Computed values

In3Ga2P2As3 [Imm2], -3.6% biaxial strain in the (010) plane, other dimensions held | DFT (PBEsol) | hole mass (harmonic mean over directions) 0.101 m_e | energy relative to the unstrained cell 34.48 meV/atom | mean in-plane stress, positive in tension -6.574 GPa
Rb5CuAs2 [R-3m] | r2SCAN meta-GGA | hole mass (harmonic mean over directions) 1.304 m_e